DFT results

GGA-PBEsol run on B3As2Sb [Imm2], biaxial ε∥ = +1.2%, (010) plane finished: energy relative to the unstrained cell = 4.101 meV/atom, mean in-plane stress, positive in tension = 3.633 GPa
optB88-vdW run on ordered ZnS0.5Se0.5 [P-4m2], biaxial ε∥ = +0.8%, (001) plane finished: energy relative to the unstrained cell = 0.650 meV/atom, mean in-plane stress, positive in tension = 0.592 GPa
r²SCAN run on ordered In0.25Ga0.25Al0.5N [I-42m], biaxial ε∥ = +1.2%, (001) plane finished: energy relative to the unstrained cell = 2.387 meV/atom, mean in-plane stress, positive in tension = 2.771 GPa
EAM (force field) run on Cu4PtTi [F-43m], sheared by +3% between the [110] and [001] axes finished: energy relative to the unstrained cell = 2.723 meV/atom, shear stress = 2.275 GPa
GGA-PBEsol run on Cu2SrSiS4 [I-42m], biaxial ε∥ = +1.2%, (001) plane finished: energy relative to the unstrained cell = 1.335 meV/atom, mean in-plane stress, positive in tension = 0.962 GPa
GGA-PBEsol run on Rb2HOBr [P21/m], uniaxial [001] strain of +1%, laterally clamped finished: energy relative to the unstrained cell = 0.246 meV/atom, uniaxial stress, positive in tension = 0.305 GPa
LDA run on α-germanium monoselenide, uniaxially strained by -0.5% along [010] finished: energy relative to the unstrained cell = 0.110 meV/atom, uniaxial stress, positive in tension = -0.323 GPa
r²SCAN run on ordered Ga0.75Al0.25P0.25As0.75 [R3m], biaxial ε∥ = -2.4%, (11-20) plane finished: energy relative to the unstrained cell = 13.88 meV/atom, mean in-plane stress, positive in tension = -4.276 GPa
PET-OMat-S (machine-learned potential) run on Al3Pd2Y [P6/mmm], biaxial ε∥ = +1.5%, (10-10) plane finished: energy relative to the unstrained cell = 5.091 meV/atom, mean in-plane stress, positive in tension = 2.996 GPa
PET-OMAD-S (machine-learned potential) run on W4Ta [R-3m], under biaxial strain of +2% in the (11-20) plane, other dimensions fixed finished: energy relative to the unstrained cell = 23.40 meV/atom, mean in-plane stress, positive in tension = 11.21 GPa
PET-OMat-S (machine-learned potential) run on InAl3P2Sb2 [R3m], +1.5% biaxial strain in the (0001) plane finished: energy relative to the unstrained cell = 4.530 meV/atom, mean in-plane stress, positive in tension = 1.761 GPa
GGA-PBEsol run on AgMgCl3 [R-3], biaxial ε∥ = +4.5%, (0001) plane finished: energy relative to the unstrained cell = 8.328 meV/atom, mean in-plane stress, positive in tension = 2.719 GPa
PET-OMat-S (machine-learned potential) run on ilmenite-type zinc metagermanate [R-3], biaxial ε∥ = +3%, (11-20) plane finished: energy relative to the unstrained cell = 7.138 meV/atom, mean in-plane stress, positive in tension = 1.947 GPa
GGA-PBEsol run on AcZn2VN4 [I-42m], -1% uniaxial strain along [001] finished: energy relative to the unstrained cell = 0.352 meV/atom, uniaxial stress, positive in tension = -0.880 GPa
r²SCAN run on Sc2Sr3O5S [P4/mmm], under biaxial strain of +2.25% in the (001) plane, other dimensions fixed finished: energy relative to the unstrained cell = 13.88 meV/atom, mean in-plane stress, positive in tension = 5.769 GPa
PET-OMat-S (machine-learned potential) run on GaAl2N3 [I-4m2], +2.4% uniaxial strain along [100] finished: energy relative to the unstrained cell = 5.790 meV/atom, uniaxial stress, positive in tension = 6.943 GPa
r²SCAN run on HgLiFrS2 [I-4m2], sheared by +0.75% between the [110] and [001] axes finished: energy relative to the unstrained cell = 0.062 meV/atom, shear stress = 0.106 GPa
r²SCAN run on Na2H2ClF3 [Pm], biaxial ε∥ = +4.5%, (001) plane finished: energy relative to the unstrained cell = 6.759 meV/atom, mean in-plane stress, positive in tension = 1.603 GPa
GGA-PBEsol run on enargite-type copper thiophosphate, under biaxial strain of -1.5% in the (010) plane, other dimensions fixed finished: energy relative to the unstrained cell = 5.397 meV/atom, mean in-plane stress, positive in tension = -3.562 GPa
MEAM (force field) run on B2 MnNi, uniaxially strained by +0.8% along [110] finished: energy relative to the unstrained cell = -2.033 meV/atom, uniaxial stress, positive in tension = -3.087 GPa
GGA-PBEsol run on lead titanium oxide [P21/m], biaxial ε∥ = +1.5%, (100) plane finished: energy relative to the unstrained cell = 1.578 meV/atom, mean in-plane stress, positive in tension = 1.126 GPa
MACE-MPA-0 (machine-learned potential) run on copper germanium sulfide [Imm2], uniaxial [010] strain of -2.25%, laterally clamped finished: energy relative to the unstrained cell = 3.783 meV/atom, uniaxial stress, positive in tension = -2.914 GPa
SevenNet-l3i5 (machine-learned potential) run on CdZn4Se4Te [R3m], +1.6% biaxial strain in the (11-20) plane finished: energy relative to the unstrained cell = 3.568 meV/atom, mean in-plane stress, positive in tension = 1.371 GPa
PBEsol+D3(BJ) run on Cs2Al2P2S [C2/m], -1% biaxial strain in the (001) plane finished: energy relative to the unstrained cell = 1.505 meV/atom, mean in-plane stress, positive in tension = -0.920 GPa